formula & functional & remark & single-path hopping rate in the most favourable direction at 25 °C [s⁻¹] & single-path hopping rate in the most favourable direction at 100 °C [s⁻¹] & single-path hopping rate in the most favourable direction at 250 °C [s⁻¹] & single-path hopping rate in the most favourable direction at 400 °C [s⁻¹] \\
\hline
Au/θ-TaN(0001) (single adatom, clean Ta-terminated surface) & transition-state theory on RPBE with rev-vdW-DF2's prefactor & the same calculation in r2SCAN+rVV10 missed its lab check on barriers & 1.2e+08 & 8e+08 & 6.9e+09 & 2.3e+10 \\